First-principles data

| crystal | symmetry | case | theory | remark | formation energy ΔE_f with the Fermi level at the center of the bandgap [eV] | equilibrium charge state for a mid-gap Fermi level [e] | E_f(q = +2, E_F = E_VBM) [eV] | E_f(q = +1, E_F = E_VBM) [eV] | E_f(q = -1, E_F = E_VBM) [eV] |
|---|---|---|---|---|---|---|---|---|---|
| quartz (silicon dioxide) | No. 154 | Cu interstitial (Cu_i), atoms exchanged with reservoirs of the pure elements | HSE06 hybrid DFT | a lower state may be missing; not checked against measurements | 2.02 | 1 | -3.35 | -1.89 | 10.43 |